Simulation summary

La2ZnO4 [I4/mmm] / BEEF-vdW / electron band mass: 0.31 m_e
BaSnF6 [Fm-3m], -1.6% biaxial strain in the (001) plane / DFT (r2SCAN) / strain energy: 4.886 meV/atom / average of the two in-plane principal stresses (tension taken as positive): -2.187 GPa